Simulation summary

rev-vdW-DF2 predicts that a bilayer of H-MoSTe (Te-Mo-S from the bottom) on WSe2 sliding from AbA BcB to AbA CaC stacking (sites labeled bottom to top, uppercase for anions and lowercase for cations, strained to the same lattice parameter) (remark: not checked against measurements; sensitive to the choice of valence shells) has an interlayer binding energy per unit area in the AbA CaC configuration of 22.87 meV Å⁻², a sliding energy barrier from AbA CaC stacking of 19.04 meV per unit cell, a sliding barrier per unit area E_b/A from AbA CaC stacking of 1.995 meV Å⁻², a sliding barrier (out of AbA BcB stacking) of 12.42 meV per unit cell and a maximum interlayer shear stress for sliding out of AbA CaC stacking of 502 MPa.
transition-state theory on r2SCAN+rVV10 predicts that the ligand transfer F* + HI → I* + HF, which hands I to a top Hf atom (originally bonded to 5 F and 3 O) on fluorinated m-HfO2(-111) with 18.3 F/nm² (1.31 nm² slab cell) (remark: this method missed its lab check on barriers; a lower path may exist; the starting site has a lower form; the surface is metastable, as it has a lower form) has a log10 of the rate of passing over the activation barrier in s⁻¹ per available site, gas reactant at 1 Torr, 150 °C of -6.2, a log10 of the rate of passing over the activation barrier in s⁻¹ per available site, gas reactant at 1 Torr, 250 °C of -4.5, a log10 of the rate of passing over the activation barrier in s⁻¹ per available site, gas reactant at 1 Torr, 350 °C of -3.4, a log10(k/s⁻¹) from the adsorbed state at 150 °C of -0.4, a log10(k/s⁻¹) from the adsorbed state at 250 °C of 2.0 and a log10(k/s⁻¹) from the adsorbed state at 350 °C of 3.6.